{"formula": "Ni-Tl compound Ni₃Tl", "sg": "I4/mmm", "xc": "r²SCAN+rVV10", "formation energy [eV per atom]": 0.18}
{"formula": "Ag₂AuGaF₆ (silver gold gallium fluoride)", "sg": "P2₁/c", "xc": "DFT-HSE06", "calculated least direct gap [eV]": 2.88}
{"formula": "BiTaS₃ (bismuth tantalum sulfide)", "sg": "Pma2", "xc": "r²SCAN+rVV10", "density [g/cm³]": 7.56, "energy above competing phases [meV/atom]": 47, "cohesive energy [eV/atom]": 4.87, "states at Fermi level [per eV per atom]": 0.45}
{"formula": "Pb2HgCl6", "sg": "Pmc21", "xc": "DFT-HSE06", "calculated least direct gap [eV]": 3.40}
{"formula": "RbIn₂Cl₂F₅", "sg": "I4/mmm", "xc": "DFT-HSE06", "calculated band gap [eV]": 3.21}
{"formula": "Ti₂BrCl₃", "sg": "Ima2", "xc": "r²SCAN+U+rVV10", "volume [Å³ per atom]": 24.2}
{"formula": "La₂ScAlS₆ (lanthanum scandium aluminum sulfide)", "sg": "Pmc2₁", "case": "treated as non-magnetic", "xc": "DFT-PBE", "density [g/cm³]": 4.30, "cohesive energy [eV/atom]": 5.28}
{"formula": "TlCuS (thallium copper sulfide)", "sg": "P4/nmm", "xc": "r²SCAN with spin-orbit coupling", "spin splitting at the valence edge in r2SCAN [meV]": 0.000, "Rashba coefficient of the valence edge in r2SCAN [eV Å]": 0.00, "spin splitting at the conduction edge in r2SCAN [meV]": 0.000, "Rashba coefficient of the conduction edge in r2SCAN [eV Å]": 0.00, "valley splitting of the valence edge in r2SCAN [meV]": 0.000}
{"formula": "Tl2Bi2MnSe5", "sg": "R-3m", "xc": "r²SCAN+rVV10", "volume [Å³ per atom]": 27.8}
{"formula": "KV(BO3)2", "sg": "R-3", "xc": "r²SCAN+rVV10", "volume [Å³ per atom]": 11.4}
{"formula": "Y₃Zn₃N₅ (yttrium zinc nitride)", "sg": "R3m", "xc": "DFT-r2SCAN", "density [g/cm³]": 6.12, "energy above competing phases [meV/atom]": 1, "cohesive energy [eV/atom]": 4.81}
{"formula": "Co2IrPd2", "sg": "I4/mmm", "xc": "DFT-PBE", "magnetisation μ0M in PBE [T]": 0.83}
{"formula": "Ce3U2O10", "sg": "C2/m", "xc": "r²SCAN+U", "density [g/cm³]": 8.58, "energy above competing phases [meV/atom]": 10, "states at Fermi level [per eV per atom]": 0.60}
{"formula": "AgCu₃S₅ (silver copper sulfide)", "sg": "R3m", "xc": "DFT-r2SCAN", "formation energy [eV per atom]": -0.18}
{"formula": "NbMnC₂ (niobium manganese carbide)", "sg": "P6̄m2", "xc": "DFT-PBE", "net magnetic moment [μB per atom]": 0.00}
{"formula": "Li2Fe3Mo3O8", "sg": "C2/m", "xc": "r²SCAN+U", "formation energy [eV per atom]": -1.63}
{"formula": "La₄SbSe₂S", "sg": "I4/mmm", "xc": "DFT-PBE", "volume [Å³ per atom]": 29.5}
{"formula": "RbPtAuS₂ (rubidium platinum gold sulfide)", "sg": "C2/m", "xc": "r²SCAN+rVV10", "density [g/cm³]": 7.37, "energy above competing phases [meV/atom]": 9, "cohesive energy [eV/atom]": 4.11}
{"formula": "CeAuIn", "sg": "P-62m", "xc": "DFT-PBE", "formation energy [eV per atom]": -0.63}
{"formula": "MgCdS₂ (magnesium cadmium sulfide)", "sg": "F4̄3m", "xc": "HSE06 with spin-orbit coupling", "excess of the least direct gap over the band gap by HSE06 with spin-orbit coupling [eV]": 0.00, "narrowing of HSE06's band gap by spin-orbit coupling [eV]": 0.03}
{"formula": "Na6ZrO5", "sg": "I4mm", "xc": "DFT-HSE06", "volume [Å³ per atom]": 13.3}
{"formula": "NaBrF2", "sg": "I-42d", "xc": "DFT-r2SCAN", "density [g/cm³]": 3.51, "energy above competing phases [meV/atom]": 49, "cohesive energy [eV/atom]": 2.81}
{"formula": "K₃MnBr₅ (potassium manganese bromide)", "sg": "P6₃/mcm", "xc": "r²SCAN+U+rVV10", "calculated least direct gap [eV]": 2.62}
{"formula": "AgGaSiTe₄", "sg": "I4̄", "xc": "DFT-r2SCAN", "density [g/cm³]": 5.33, "energy above competing phases [meV/atom]": 6, "cohesive energy [eV/atom]": 3.02}